When CuZn32Te32 (R3m) is calculated with HSE06, the calculated band-gap energy is 0.00 eV.